DFT results

HSE06 run on Cu2GeSSe2 (Cmc21, No. 36), +1.12% shear strain between [100] and [010] finished: computed smallest direct gap = 1.150 eV, energy relative to the unstrained cell = 0.246 meV/atom, shear stress = 0.328 GPa
HSE06+D3 run on TiPt2SSe5 (Cm) finished: computed smallest direct gap = 1.215 eV
TASK run on B2Al3InN6 (P1, No. 1) finished: computed smallest direct gap = 4.149 eV
GW (G₀W₀@r²SCAN) run on C4H5NO4S (P-1, No. 2) finished: computed smallest direct gap = 6.505 eV
rVV10 run on C6H14P4O4Te2 (P-1, No. 2), +2.4% biaxial strain in the (001) plane finished: computed smallest direct gap = 0.674 eV
HSE06 run on Cd4ZnHgSe5Te (Cm), +3% uniaxial strain along [001] finished: computed smallest direct gap = 0.866 eV, energy relative to the unstrained cell = 3.181 meV/atom, uniaxial stress, positive in tension = 1.326 GPa
r²SCAN+rVV10 run on Pb2H6Zn (P21/c) finished: computed smallest direct gap = 1.752 eV
r²SCAN+D3(BJ) run on C14H16Ag2N6O8 (P-1, No. 2), at 4 GPa finished: computed smallest direct gap = 2.720 eV
B3LYP run on Ga4Al2As3Sb3 (P3m1, No. 156) finished: computed smallest direct gap = 0.661 eV
HSE06 run on ordered Sn0.5Si2.5N4 (Pm, No. 6) finished: computed smallest direct gap = 4.832 eV, median energy of the optical transitions = 11.14 eV
HSE06 run on K2CdCl2Br2 (I4/mmm, No. 139) finished: computed smallest direct gap = 4.227 eV
evGW0@r²SCAN run on Bi2Sb4SeTe8 (Cm, No. 8) finished: computed smallest direct gap = 0.528 eV